Computed values

ZnCN2 (I-42d), Ga-for-Zn substitution, 1 in 12
functional: DFT-r2SCAN
net spin moment of the cell: 1 μB
largest spin moment on one atom: 0.192 μB

monoclinic FeAsO4 (P2_1/c), (001) face, 11.0 Å film
functional: vdW-DF
remark: not the ground state
largest spin moment on one atom: 4.007 μB

CoPd2PtNi8B4 (Cm)
functional: SevenNet-l3i5 (machine-learned potential)
bulk modulus: 216 GPa

Mn4GaGe (Cmcm)
functional: DFT-PBEsol
remark: doubtful: the cell and its end members may not have kept one structure
energy of mixing from Mn2Ge and Mn2Ga in the I4/mmm structure: -4.007 meV/atom

MnPdS2 (R-3m), (10-10) face, 5.4 Å film
functional: DFT-HSE06
remark: doubtful
work function: 5.6 eV

ordered W0.75Mo0.25S1.25Te0.75 (Pm)
functional: HSE12s
computed gap between filled and empty levels: 0.117 eV

YInSe3 (P2_1/m)
functional: SevenNet-0 (machine-learned potential)
bulk modulus: 18 GPa

In2Se (P-3m1), Pb-for-In substitution, 1 in 18
functional: DFT-r2SCAN
substitution energy: 0.3 eV